Calculations on PdCuTe2Se2 (P2) (2 + 2 superlattice) with HSE06 yield a mean atomic volume of 22 A^3/atom. With PBEsol, we obtain for tetragonal hafnium diantimonide (P4/nmm, No. 129) a formation energy per atom of -0.4 eV atom⁻¹.